Task: estimate the HSE06 hybrid DFT result for Cu2HgBrCl2I (#1) (ε_biax = -0.8% in the (001) plane).
Answer: calculated band gap 1.78 eV

Task: estimate the r2SCAN+D3(BJ) result for C2MgN2S2 (#14).
Answer: mean distance from the Mg site to its 2 nearest neighbours 2.053 Å

Task: estimate the DFT (PBEsol) result for the magnesium lanthanum niobium oxide Mg2LaNbO6 (#146).
Answer: calculated smallest direct gap 3.715 eV

Q: What does PET-MAD-S 1.6 (machine-learned potential) give for the lead cadmium telluride Pb3CdTe4 (#65)?
A: The bulk modulus is 40 GPa.

Q: What does DFT-LDA give for the lanthanum aluminum germanide LaAlGe2 (#164)?
A: The volume is 21.9 Å³ per atom.

Task: estimate the EAM (force field) result for WMo5 intermetallic (#12).
Answer: volume 15.7 Å³ per atom

Task: estimate the optB88-vdW result for Ca3Cd2Al intermetallic (#123) (lattice fixed to that of Ca3Mg2Al).
Answer: density of states within about 0.2 eV of the Fermi level 0.620 states/eV per atom

Task: estimate the HSE06 hybrid DFT result for ScPd4AlGa2 intermetallic (#123).
Answer: volume 15.2 Å³ per atom

Task: estimate the WC result for the calcium magnesium telluride CaMgTe2 (#166).
Answer: calculated band gap 1.61 eV

Q: What does rVV10 give for mercuric cyanamide (HgCN2) (#14) (-2.4% [001] uniaxial strain) (remark: without LO-TO splitting)?
A: The top optical phonon is 2029 cm⁻¹.

Q: What does DFT-LDA give for the strontium cadmium tin silicide SrCd2SnSi (#107)?
A: The energy of formation is -0.32 eV per atom.

Task: estimate the PET-OMat-S (machine-learned potential) result for BaSc2Ag3 (P4/mmm).
Answer: elastic constant C44 20.88 GPa, Poisson's ratio (Hill average) 0.331, longitudinal speed of sound in a polycrystal 3.538 km/s, transverse speed of sound in a polycrystal 1.778 km/s and elastic Debye temperature 205.3 K

Task: estimate the DFT (PBEsol) result for the magnesium tin selenide MgSn4Se5 (#12) (lattice fixed to that of MgPb4Se5).
Answer: calculated smallest direct gap 0.361 eV

Task: estimate the r2SCAN meta-GGA result for Hf4TaW3Si4 (I-42m) (-2.25% biaxial strain in the (001) plane).
Answer: lowest optical phonon at the zone centre (negative if imaginary) -30.90 cm⁻¹

Task: estimate the optB88-vdW result for CuAg2Sn (I4/mmm).
Answer: energy of formation 0.14 eV per atom

Task: estimate the r2SCAN meta-GGA result for ordered MgSe0.4Te0.6 (#119).
Answer: lowest optical phonon at the zone centre (negative if imaginary) 42.47 cm⁻¹, mean electronic relative permittivity 4.738, long-wavelength refractive index (mean over directions) 2.177 and birefringence (extraordinary less ordinary index) 0.003

Q: What does r2SCAN meta-GGA give for Rb2AuCuSe2 (C2/m) (-2% uniaxial strain along [001])?
A: The static permittivity is 7.4.

Task: estimate the r2SCAN+rVV10 result for YRh2Zn3 intermetallic (#191).
Answer: volume 16.3 Å³ per atom

Q: What does r2SCAN+D3(BJ) give for MgSnP2O8 (#12) (ε_biax = -0.5% in the (100) plane)?
A: The mean electronic relative permittivity is 2.890 and the long-wavelength refractive index (mean over directions) is 1.700.

Task: estimate the vdW-DF-cx result for TaW4 intermetallic (#139).
Answer: calculated band gap 0.00 eV

Task: estimate the r2SCAN meta-GGA result for the silver tin gallium fluoride AgSnGaF6 (#143) (ε_biax = -1.5% in the (0001) plane) (remark: without LO-TO splitting).
Answer: top optical phonon 536 cm⁻¹

Q: What does DFT (PBEsol) give for the potassium cadmium indium selenide KCd2InSe4 (#121) (ε_biax = +1% in the (001) plane) (remark: doubtful: it relaxed to a cell whose proportions differ from the given one's by over 8%)?
A: The volume is 30.5 Å³ per atom.

Task: estimate the MACE-MPA-0 (machine-learned potential) result for the calcium lithium phosphide CaLi4P2 (#166).
Answer: energy of formation -0.84 eV per atom

Q: What does mTASK give for In3SbP2As2 (#38) (lattice fixed to that of In3GaP2As2)?
A: The density of states within about 0.2 eV of the Fermi level is 0.186 states/eV per atom.